Q: What does B3LYP-D4/C-PCM give for the intermediate in the aqueous cleavage of the Si-N bond of Si(OH)3-NHSi(CH3)3 (a cluster model of SiCN) by HF with H3O⁺ (3 further explicit waters, etchant at 1 mol/L, its parts already together, associative path; at this point: adduct)?
A: The r(Si–N_leaving) is 1.945 Å, the interatomic distance between Si and F in the new bond is 1.713 Å and the entering group–reaction centre–leaving group bond angle is 179 °.